- gaseous Ru(EtCp)(CO)2, name: dicarbonyl(ethylcyclopentadienyl)ruthenium: ωB97M-V//ωB97X-D3(BJ) change in the cation's energy on relaxing from the neutral's geometry (the cation is rearranged) -0.44 eV, change in the anion's energy on relaxing from the neutral's geometry -0.41 eV
- α-cristobalite SiO2(101) with a surface Si–CH3 density of 4.9 nm⁻², F atom (in F2N; bonded to N; one of 2 alike) of reacted NF3 (split into CH3F2N (with CH3 from the slab, with no bond to the surface) and F (on Si)), coverage 0.61 per nm²: HSE06 ΔSCF on r2SCAN+rVV10 geometries (remark: its lab check passed, but had no case like this; other products may be lower) core-level F 1s binding energy (from the vacuum level of the adsorbate-free surface, calibrated to one measured line) 691.97 eV
- aqueous cleavage of the Ti-N bond of Ti(NH2)3-NHTi(NH2)3 (a cluster model of a nitrogen-rich nitride of Ti) by H3PO4, 3 further explicit waters, etchant at 1 mol/L, a path on which the metal first binds the new group: r2SCAN-D4/SMD//B3LYP-D4 (remark: this method missed its lab check; no saddle was found, so a constrained structure stands in for it; includes the metal's uptake of water; the metal may hold too few waters; forms with a further bridge, which can be much lower, were left out) Gibbs energy of the second transition state relative to the separated reactants (Ti-N breaks, 25 °C) -398.9 kJ/mol
- chlorinated (-111) facet of m-HfO2 carrying 9.2 Cl per square nanometre, reaction Hf* + 4 Cl* + 2 Hacac(g) → Hf vacancy + HfCl2(acac)2(g) + 2 HCl(g) at a top Hf atom (originally bonded to 4 O and 3 Cl), 1.31 nm² cell: HSE06-D3(BJ)//r2SCAN+rVV10 (remark: r2SCAN+rVV10 missed its lab check on which materials etch; includes the strain of a crowded layer; may include a rearrangement of the surface) overall reaction energy per atom removed 1.03 eV
- (0001) surface of β-Si3N4 covered by 6.0 NH2 and 6.0 NH per nm², reaction N-HfCl3* + NH3 → N-HfCl2(NH2)* + HCl (co-reactant's ligand exchange; following N-H* + HfCl4 → N-HfCl3* + HCl; the grafted Hf is bonded to one N and three NH2 of the surface), 1.50 nm² cell: transition-state theory on HSE06-D3(BJ)//r2SCAN+rVV10 (remark: r2SCAN+rVV10 missed its lab check on barriers; the products lie above the transition state) log10 of the rate constant of crossing the barrier in s⁻¹ (from the adsorbed state, 300 °C) -1.6, log10 of the rate constant of crossing the barrier in s⁻¹ (from the adsorbed state, 400 °C) 0.3
- SiHCl3(a) → SiHCl2(a) + Cl(a) step on the C49-TiSi2(021) slab terminated by Si (bulk cell with a < c < b): harmonic transition-state theory on r2SCAN+rVV10//rev-vdW-DF2 (remark: the same calculation in rev-vdW-DF2 missed its lab check on barriers; a lower path, on which other bonds change too, may exist; the saddle is mainly another motion than the bond's breaking; further bonds break past the saddle) log10 of the forward rate constant in s⁻¹ (200 °C) 7.2, log10 of the forward rate constant in s⁻¹ (300 °C) 8.0, log10 of the forward rate constant in s⁻¹ (400 °C) 8.6, log10 of the backward rate constant in s⁻¹ (300 °C, per site at unit coverages) -3.1, log10 of the reaction probability per collision from the gas (300 °C) -5.2
- the gas-phase dissociation GeCl2(NHMe2) → GeCl2 + HNMe2: r2SCAN-D4//ωB97X-D3(BJ) (remark: not checked against measurements) bond dissociation energy at 0 K 1.19 eV
- polar orthorhombic (Pca21) ZrO2 with Mg on 3.12% of the cation sites and compensating vacancies on 1.56% of the O sites, (111) film at +2% biaxial strain, one quasi-random Zr31MgO63 cell, single domain, axis 1 the long one and 3 along the polarization as counted from fluorite: DFT-r2SCAN (remark: not checked against measurements) elastic constant C11 238 GPa, elastic constant C22 354 GPa, elastic constant C33 362 GPa, elastic constant C23 109 GPa, elastic constant C13 60 GPa, elastic constant C12 81 GPa
- aqueous species Mn(NH2OH)2(H2O)4²⁺, octahedral, sextet, ligand bound by 1 O on N and 1 amine N, protonated at O on N and amine N; ligand, in any protonation state: hydroxylamine: ωB97M-V/SMD//B3LYP-D4 with 12 explicit outer waters total intrinsic atomic orbital charge on the outer waters 0.44 e
- the gas-phase dissociative ionization e⁻ + SiH2Et → SiHEt⁺ + H + 2 e⁻: CCSD(T)//ωB97X-D3(BJ) (remark: not checked against measurements) thermochemical threshold energy at 0 K 11.01 eV
- a-InZnO (In:Zn = 1:3), O atom (bonded to 2 In and 2 Zn at 1.89 to 2.26 Å), defect-free, quenched sample 3: r2SCAN with semicore states (remark: such values missed their lab check; a learned potential made the glass) quadrupole coupling C_Q of ¹⁷O 2.24 MHz
- amorphous In-Ga-Zn oxide (In:Ga:Zn = 2:1:1), In atom (bonded to 5 O at 2.11 to 2.19 Å), defect-free, quenched sample 3: DFT-r2SCAN (remark: such values missed their lab check, which had only other elements; a learned potential made the glass) quadrupole coupling C_Q of ¹¹⁵In 261 MHz, field-gradient asymmetry η 0.11
- atomic carbon adsorbed as a layer on Al/Ni-terminated NiAl(110), 0.94 nm² cell: optB88-vdW//rev-vdW-DF2 (remark: not checked against measurements; the surface itself rearranges; lies above a mixture of thinner and denser layers in rev-vdW-DF2) mean formation energy per adsorbate (5.3 per nm², against CH4(g) and H2(g)) 2.65 eV
- additional N adatom on Rh(111) already carrying 6.0 N atoms/nm², 1.01 nm² cell: RPBE//rev-vdW-DF2 (remark: the same calculation in rev-vdW-DF2 missed its lab check on clean surfaces; the layer rearranges into a lower form than its reference) formation energy (against NH3(g) and H2(g)) 1.55 eV, change in adsorption energy from the clean surface (positive if weaker) 0.78 eV
- amorphous InGaZnO4 with 6.9 OH groups/nm², C atom (bonded to 3 H and Al; C-Al 1.97 Å) of intact adsorbed AlMe3, coverage 0.86 per nm²: r2SCAN on r2SCAN+rVV10 geometries (remark: one small patch, and a learned potential made the glass; the surface is metastable, as it has a lower form; at best metastable, as a reacted form is lower) Bader charge of C (ground state) -0.68 e, Bader charge of C (with the core hole, counting its charge) -1.32 e, adsorbate's gain of Bader electrons with the core hole (which overstates the charge transfer) 0.08
- gaseous GaH(NH3), name: amminehydridogallium: binary-encounter-Bethe (BEB) theory on Hartree-Fock orbitals with an ωB97M-V threshold (remark: not checked against measurements) electron-impact ionization rate coefficient (Maxwellian electrons, kT = 2 eV) 1e-15 m³/s, electron-impact ionization rate coefficient (Maxwellian electrons, kT = 3 eV) 4.9e-15 m³/s, electron-impact ionization rate coefficient (Maxwellian electrons, kT = 5 eV) 2e-14 m³/s, electron-impact ionization rate coefficient (Maxwellian electrons, kT = 10 eV) 7.1e-14 m³/s